HSE06 hybrid DFT predicts that Pb₃Sb₂Te₂S₄ (R3̄m) has a calculated band gap of 0.61 eV. r2SCAN meta-GGA gives the V-Fe-Co compound V₆FeCo (Pm3̄) a calculated band gap of 0.00 eV. HSE06 hybrid DFT predicts that Rh6Ge2Si (P-62m) has a calculated band gap of 0.00 eV. HSE06 hybrid DFT predicts that PbAl₂Cl₈ (lead aluminum chloride) (C2/c) has a calculated band gap of 5.33 eV.